Computed values

1. bcc elemental lead: PBEsol density ρ 11.51 g/cm³, average nearest-neighbour interatomic distance 3.387 Å, length of lattice vector a 3.910 Å, ⟨dNN⟩ (Pb site, 8-fold coordination) 3.387 Å [experimental value: Pb (Fm-3m): density = 11.34 g/cm³ (at STP)]